DFT results

Compound & Space group & System & Method & Result & experiment \\
\hline
O2 Ti1 & Pnma & - & DFT-PBEsol & unit-cell parameter a 5.915 Å; unit cell dimension b 3.720 Å; unit cell dimension c 9.028 Å & - \\
N2 Sb1 Th2 & I4/mmm & ε_biaxial = -2%, strain plane (001) & DFT-PBEsol & unit-cell parameter a 3.930 Å; unit cell dimension c 13.88 Å & unstrained N2 Sb1 Th2 ((Na,Bi)2O2Cl type, I4/mmm): a = 4.049, c = 13.57 Å \\